DFT results

| Compound | Symmetry | Case | Method | Calculated band gap [eV] |
|---|---|---|---|---|
| Pt4Au3 | R3 | in the Pt4Cu3 lattice | LDA | 0.00 |